Relaxed structures from a DFT study of the aqueous cleavage of the Si-O bond of Si(CH2Cl)(CH3)2-OSiH3 (a cluster model of a silylated oxide or low-k film) by HF2⁻; 3 further explicit waters

They can include metastable forms and fragments. Learned potentials proposed many of the starting structures.

The reactants' complex (3 C, 1 Cl, 2 F, 18 H, 4 O and 2 Si atoms, charge -1, singlet), relaxed in B3LYP-D4 in a continuum of water:
30
pbc="F F F"
C -1.766 0.284 -2.895
Si -0.821 0.592 -1.328
C -0.912 2.358 -0.768
C -1.443 -0.534 0.051
Cl -1.154 -2.284 -0.371
O 0.789 0.203 -1.547
Si 1.741 -0.776 -2.475
F 2.497 -1.938 1.793
F 0.873 -2.856 3.11
O 0.151 1.436 2.807
O -0.927 -0.945 3.847
O 2.047 0.565 1.037
H -2.824 0.559 -2.75
H -1.365 0.896 -3.719
H -1.725 -0.774 -3.198
H -0.262 2.537 0.103
H -1.945 2.622 -0.488
H -0.594 3.033 -1.579
H -2.523 -0.424 0.22
H -0.921 -0.355 1
H 0.923 -1.483 -3.488
H 2.76 0.059 -3.155
H 2.42 -1.761 -1.601
H 1.672 -2.409 2.459
H -0.543 1.869 2.288
H 0.822 1.145 2.136
H -0.284 -1.638 3.583
H -0.559 -0.112 3.477
H 2.218 -0.371 1.306
H 1.655 0.501 0.146

The products' complex (3 C, 1 Cl, 2 F, 18 H, 4 O and 2 Si atoms, charge -1, singlet), relaxed in B3LYP-D4 in a continuum of water:
30
pbc="F F F"
C 0.269 2.287 -0.299
Si 1.563 1.123 0.331
C 3.258 1.856 0.414
C 1.505 -0.479 -0.648
Cl 2.8 -1.658 -0.149
O -2.386 -0.342 0.045
Si -2.932 0.496 1.35
F -1.179 -2.518 0.255
F 1.149 0.69 1.869
O -0.637 -2.825 -2.272
O -0.033 -1.913 2.546
O -1.552 -0.163 -2.631
H 0.549 2.641 -1.304
H -0.712 1.796 -0.371
H 0.181 3.164 0.363
H 3.98 1.158 0.865
H 3.606 2.103 -0.604
H 3.249 2.785 1.007
H 1.643 -0.293 -1.722
H 0.548 -0.995 -0.505
H -1.822 0.998 2.2
H -3.699 1.655 0.833
H -3.819 -0.341 2.2
H -1.907 -1.234 0.162
H -0.797 -2.758 -1.29
H 0.324 -2.897 -2.365
H -0.438 -2.161 1.675
H 0.363 -1.04 2.389
H -1.189 -1.077 -2.627
H -1.886 -0.06 -1.715

An intermediate (3 C, 1 Cl, 2 F, 18 H, 4 O and 2 Si atoms, charge -1, singlet), relaxed in B3LYP-D4 in a continuum of water:
30
pbc="F F F"
C 0.161 -1.67 2.308
Si 0.023 -0.607 0.761
C 0.932 -1.126 -0.802
C -1.5 0.552 0.604
Cl -1.326 2.303 1.105
O 1.204 0.648 1.211
Si 1.628 1.397 2.598
F -1.887 0.046 -3.339
F -1.405 -1.898 0.196
O -2.154 -2.048 -2.197
O -0.457 2.361 -2.699
O 1.718 2.206 -0.969
H 0.2 -2.737 2.037
H 1.052 -1.442 2.914
H -0.727 -1.532 2.947
H 2.005 -0.888 -0.744
H 0.519 -0.594 -1.675
H 0.82 -2.204 -0.993
H -2.326 0.165 1.212
H -1.839 0.585 -0.439
H 0.586 1.289 3.652
H 1.895 2.834 2.336
H 2.878 0.8 3.148
H 1.539 1.637 -0.178
H -1.602 -2.724 -2.619
H -1.98 -0.852 -2.838
H 0.291 2.225 -2.075
H -0.875 1.487 -2.814
H 2.465 1.779 -1.414
H -1.839 -1.994 -1.233
